| crystal | symmetry | functional | remark | CBM effective mass [mₑ] |
|---|---|---|---|---|
| GaSc2Al3N6 | P3m1 | r2SCAN meta-GGA | - | 0.51 |
| PbGe2Br6 | C2/m | LAK | - | 0.95 |
| ordered Cd0.75Zn0.25S0.125Se0.875 | P3m1 | BEEF-vdW | - | 0.07 |
| indium aluminum oxide InAlO3 | C2/m | HSE06+D3(BJ) | - | 0.31 |
| SnZnLiNaSe4 | Pc | r2SCAN meta-GGA | - | 0.30 |
| ordered Zn0.25Cd0.75Se0.5Te0.5 | Cmm2 | r2SCAN meta-GGA | - | 0.10 |
| CsGeP | P3m1 | GGA-PBEsol | doubtful: the gap is so narrow that the bands may be inverted | 0.28 |
| ordered Mg0.5Cd0.5At2 | I4_1/a | r2SCAN+D4 | - | 0.20 |